Calculated properties

When a free-standing (111) film of 6 cation layers cut from polar orthorhombic (Pca21) Hf0.5Zr0.5O2 (polar axis c, Hf and Zr in alternate planes, with 1 × (OH⁻ added on the positive face and H⁺ added on the negative face), doped with 2 Gd for Hf and 1 O vacancy per 45 Å² cell, dopants in the outermost cation layer at the polarization's negative face) is calculated with one-shot HSE06 on r2SCAN+rVV10 orbitals and geometries (remark: the same calculation in r2SCAN+rVV10 missed its lab check; includes a lasting rearrangement of the host; the doped film is only metastable with the dopants in the middle), the seg. energy w.r.t. mid-slab (favorable if negative) is -0.732 eV per Gd.